{"compound": "BaFe2TiO6", "space_group": "R3", "method": "PBE+U", "magnetization M [μ_B/atom]": 0.00}
{"compound": "GaBPSb", "space_group": "P3m1, No. 156", "system": "(10-10)-plane biaxial strain: -0.8%", "method": "PET-MAD-S 1.6 (machine-learned potential)", "remark": "without LO-TO splitting", "ω_max(Γ) [cm⁻¹]": 686}
{"compound": "Co4Ni4Ge3Si5", "space_group": "Pm", "method": "GGA-PBE", "density of electronic states g(E) within roughly 0.4 eV on either side of the Fermi level [states/eV per atom]": 0.389}
{"compound": "W₂PtSi₃", "space_group": "Cm, No. 8", "method": "r²SCAN", "mean atomic volume [Å^3/atom]": 14.3}
{"compound": "Si₃Sn", "space_group": "P-4m2, No. 115", "method": "GGA-PBE", "unit-cell parameter a [Å]": 4.063, "c lattice constant [Å]": 5.790, "theoretical density [g/cc]": 3.527, "average nearest-neighbor distance ⟨dNN⟩ [Å]": 2.455, "shortest Sn–neighbor distance in the first coordination shell [Å]": 2.581, "distance from tin to the furthest atom in its first coordination sphere [Å]": 2.581}
{"compound": "InScNAs", "space_group": "P3m1, No. 156", "method": "GGA-PBE", "softest optical mode frequency at q = 0 (negative if unstable) [cm⁻¹]": 83.05}
{"compound": "Al₈P₃As₅", "space_group": "P2, No. 3", "system": "at the lattice parameters of Ga₈P₃As₅", "method": "HSE", "calculated E_gap [eV]": 2.07}
{"compound": "PrAu₂Cd", "space_group": "Fm-3m, No. 225", "system": "(001)-plane biaxial strain: +2.25%", "method": "GGA-PBEsol", "remark": "not the ground state", "mean atomic volume [Å^3/atom]": 21.6}